DFT results

- 4H-SiC [P6₃mc, hexagonal], manganese-for-silicon substitution (Mn_Si), 2a site, CN = 4 (C), d_avg = 1.88 Å: r2SCAN meta-GGA nearest-neighbor Mn-C distance (charge state -2) 2.05 Å, off-centre displacement of the Mn atom at charge -2 0.03 Å